Computed values

formula  symmetry  system  functional  result
chalcopyrite CuTlS2  I-42d  neutral Tl-on-S antisite, 32-atom cell, from the pure elements  PET-MAD-S 1.6+D3(BJ) (machine-learned potential)  defect formation enthalpy ΔH_f 1.12 eV
VCl3  #162  2D sheet, layer number N = 1  rVV10  E_vac − E_F 6.07 eV